Computed values

formula & system & theory & remark & result \\
\hline
the aqueous cleavage of the Si-N bond of Si(NH2)F2-NHSiH3 (a cluster model of silicon nitride) by acid hydrolysis with H3O⁺ & 3 further explicit waters, etchant at 1 mol/L, associative path & r²SCAN-D4/SMD//B3LYP-D4 & this method missed its lab check; the change with temperature is unreliable; probably overstates the barrier, as another protonated group would leave first; ωB97M-V's Si-N barriers are far below those from measured etch rates & log₁₀(k_TST/s⁻¹) per bond (80 °C, [etchant] = 1 M) 5.9; log₁₀(k_TST/s⁻¹) per bond (160 °C, [etchant] = 1 M) 5.7 \\
aqueous cleavage of the B-O bond of B(OH)2-OSi(OH)3 (a cluster model of borosilicate glass) by water (helped by F⁻) & 3 further explicit waters, etchant at 1 mol/L, associative path & ωB97M-V/C-PCM//B3LYP-D4 & this method missed its lab check; the change with temperature is unreliable & log₁₀(k_TST/s⁻¹) per bond (80 °C, [etchant] = 1 M) 5.2 \\
the aqueous cleavage of the W-O bond of WO2(OH)-OWO2OH (a cluster model of WO3) by OH⁻ & 3 further explicit waters, etchant at 1 mol/L, hydrolysis & DLPNO-CCSD(T)/CBS//B3LYP-D4 plus ωB97M-V/SMD solvation & this method missed its lab check; the change with temperature is unreliable; the metal has fewer neighbors than in many solids, so may react far more easily than its film; the metal may hold too few waters; ωB97M-V's barriers on metals are below measured ones; forms with a further bridge, which can be much lower, were left out & log₁₀(k_TST/s⁻¹) per bond (80 °C, [etchant] = 1 M) 3.8 \\
Si-O bond breaking by NH2O⁻(aq) in SiO2 modeled as a Si(OH)2F-OSiH3 cluster & 3 further explicit waters, etchant at 1 mol/L, associative path & PBE0-D3(BJ)/SMD//B3LYP-D4 & this method missed its lab check; the change with temperature is unreliable & log₁₀(k_TST/s⁻¹) per bond (80 °C, [etchant] = 1 M) 2.4 \\
the aqueous cleavage of the Si-B bond of Si(OH)3-BH3⁻ (a cluster model of boron-doped silicon) by water & 3 further explicit waters, in pure water, direct path with no adduct & DLPNO-CCSD(T)/CBS//B3LYP-D4 plus ωB97M-V/SMD solvation & this method missed its lab check; the change with temperature is unreliable & log10 of the pseudo-first-order Eyring rate constant per bond in s⁻¹ at 80 °C in pure water -10.7; log10 of the pseudo-first-order Eyring rate constant per bond in s⁻¹ at 160 °C in pure water -8.1 \\
aqueous oxidation of the Si-H bond of Si(SiH3)3-H (a cluster model of silicon) by H2O2 with F⁻ & 3 further explicit waters, etchant at 1 mol/L, its parts already together, multistep oxidation & ωB97M-V/C-PCM//B3LYP-D4 & this method missed its lab check; the change with temperature is unreliable & base-10 logarithm of the per-bond Eyring rate in s⁻¹ at 80 °C and a pre-associated etchant concentration of 1 mol L⁻¹ -7.5 \\
aqueous oxidation of the Si-C bond of Si(OH)3-CH2SiH3 (a cluster model of SiC or SiCO) by H2O2 & 3 further explicit waters, etchant at 1 mol/L, multistep oxidation & LC-ωPBE-D3(BJ)/SMD//B3LYP-D4 & this method missed its lab check; the change with temperature is unreliable & log₁₀(k_TST/s⁻¹) per bond (80 °C, [etchant] = 1 M) -16.1 \\
aqueous cleavage of the Si-N bond of Si(OSi(OH)3)(OH)2-NHSiH3 (a cluster model of nitride with silica on it) by H3PO4 & 3 further explicit waters, etchant at 1 mol/L, associative path & LC-ωPBE-D3(BJ)/SMD//B3LYP-D4 & this method missed its lab check; the change with temperature is unreliable; ωB97M-V's Si-N barriers are far below those from measured etch rates & log₁₀(k_TST/s⁻¹) per bond (80 °C, [etchant] = 1 M) 6.7; log₁₀(k_TST/s⁻¹) per bond (160 °C, [etchant] = 1 M) 5.6 \\
aqueous Si-O scission with HF as the etching species (Si(OH)F2-OSi(OH)3 cluster for SiO2) & 3 further explicit waters, etchant at 1 mol/L, associative path & ωB97M-V/C-PCM//B3LYP-D4 & this method missed its lab check; the change with temperature is unreliable & log₁₀(k_TST/s⁻¹) per bond (80 °C, [etchant] = 1 M) 6.0 \\
acidic Si-O hydrolysis of Si(OH)3-OGa(OH)2(H2O) (Ga silicate cluster) with H3O⁺(aq) & 3 further explicit waters, etchant at 1 mol/L, associative path & ωB97M-V/C-PCM//B3LYP-D4 & this method missed its lab check; the change with temperature is unreliable; the metal has fewer neighbors than in many solids, so may react far more easily than its film; the metal may hold too few waters; forms with a further bridge, which can be much lower, were left out & log₁₀(k_TST/s⁻¹) per bond (80 °C, [etchant] = 1 M) 3.5; log₁₀(k_TST/s⁻¹) per bond (160 °C, [etchant] = 1 M) 3.0 \\
aqueous-phase scission of the silicon–germanium bond in SiH(SiH3)2-GeH3 (a molecular model for SiGe) by the F⁻ ion & 3 further explicit waters, etchant at 1 mol/L, associative path & LC-ωPBE-D3(BJ)/SMD//B3LYP-D4 & this method missed its lab check; the change with temperature is unreliable; ωB97M-V's barriers for Ge and SiGe are far above those from measured etch rates & log₁₀(k_TST/s⁻¹) per bond (80 °C, [etchant] = 1 M) -6.3 \\
aqueous Si–O bond cleavage by H2O, assisted by H3PO4, in the low-k organosilicate model cluster Si(CH3)(OH)2-OSi(OH)3 & 3 further explicit waters, etchant at 1 mol/L, direct path with no adduct & r²SCAN-D4/SMD//B3LYP-D4 & this method missed its lab check; the change with temperature is unreliable & log₁₀(k_TST/s⁻¹) per bond (80 °C, [etchant] = 1 M) 0.0; log₁₀(k_TST/s⁻¹) per bond (160 °C, [etchant] = 1 M) 0.2 \\
HF2⁻ attack on SiH2(GeH3)–H (molecular model of SiGe) in water with rupture of the Si–H bond & 3 further explicit waters, etchant at 1 mol/L, associative path & PBE0-D3(BJ)/SMD//B3LYP-D4 & this method missed its lab check; the change with temperature is unreliable & log₁₀(k_TST/s⁻¹) per bond (80 °C, [etchant] = 1 M) 0.8 \\
the aqueous cleavage of the Hf-O bond of Hf(OH)3-OHf(OH)3 (a cluster model of HfO2) by HF with H3O⁺ & 3 further explicit waters, etchant at 1 mol/L, its parts already together, a path on which the metal first binds the new group & LC-ωPBE-D3(BJ)/SMD//B3LYP-D4 & this method missed its lab check; the change with temperature is unreliable; the metal has fewer neighbors than in many solids, so may react far more easily than its film; the metal may hold too few waters; ωB97M-V's barriers on metals are below measured ones; forms with a further bridge, which can be much lower, were left out & base-10 logarithm of the per-bond Eyring rate in s⁻¹ at 80 °C and a pre-associated etchant concentration of 1 mol L⁻¹ 2.4 \\
NH3 attack on cluster-modeled low-k organosilicate (Si(CH3)3-OSiH3) in water with Si-O bond rupture & 3 further explicit waters, etchant at 1 mol/L, associative path & ωB97M-V/C-PCM//B3LYP-D4 & this method missed its lab check; the change with temperature is unreliable & log₁₀(k_TST/s⁻¹) per bond (80 °C, [etchant] = 1 M) -7.1 \\
H3O⁺-assisted hydrolysis of Si(NH2)3–N(CH3)SiH3 (a cluster mimicking SiCN) at the Si–N bond in water & 3 further explicit waters, etchant at 1 mol/L, associative path & ωB97M-V/C-PCM//B3LYP-D4 & this method missed its lab check; the change with temperature is unreliable; probably overstates the barrier, as another protonated group would leave first; ωB97M-V's Si-N barriers are far below those from measured etch rates & log₁₀(k_TST/s⁻¹) per bond (80 °C, [etchant] = 1 M) 2.4; log₁₀(k_TST/s⁻¹) per bond (160 °C, [etchant] = 1 M) 4.1 \\